Calculated properties

Within HSE06, MnLi2Na4Cl8 [#139] (remark: doubtful: it includes the strain energy of another functional's geometry) is found to have an alloy formation enthalpy from the Fm-3m parent compounds Na6MnCl8 and Li6MnCl8 of 21.93 meV atom⁻¹.